OH-terminated α-cristobalite SiO2(101) with 4.9 single Si-OH groups per nm², band of the rock of CH3 bonded to N (mixed with the antisymmetric deformation of CH3 bonded to N; Si-N stretch of N bonded to two C and Si; the highest in wavenumber of 4 such; one mode per cell) at the reacting site after the step Hf-O-H* + SiH(NMe2)3 → Hf-O-SiH(NMe2)2* + HNMe2 (earlier: HfCl4 binds at O-H and loses Cl as HCl, then H2O replaces the grafted group's Cl with OH, releasing HCl (three times)), 1.6 nm² surface cell by rev-vdW-DF2 (remark: such values missed their lab check in r2SCAN+rVV10; the product may have lower forms) -> band position (harmonic approximation) 1292 cm^-1